Computed values

formula, symmetry, theory, mean linear thermal expansivity at room temperature from fully quasi-harmonic HSE06 phonons [ppm/°C], lab value
GaAlF6, R-3, fully quasi-harmonic phonons in HSE06 (with r2SCAN's k-mesh correction), 22.4, -
TiO2-II, Pbcn, fully quasi-harmonic phonons in HSE06 (with r2SCAN's k-mesh correction), 6.9, "TiO2 (rutile, P42/mnm): linear thermal expansion coefficient 8 10⁻⁶/K (ceramic)"
NaCuO2, C2/m, fully quasi-harmonic phonons in HSE06 (with r2SCAN's k-mesh correction), 20.9, -
YNbO4, I41/amd, fully quasi-harmonic phonons in HSE06 (with r2SCAN's k-mesh correction), 4.7, -
kyanite (Al2SiO5), -, fully quasi-harmonic phonons in HSE06 (with r2SCAN's k-mesh correction), 5.6, "linear thermal expansion coefficient 8.8 10⁻⁶/K (kyanite, 298 to 573 K)"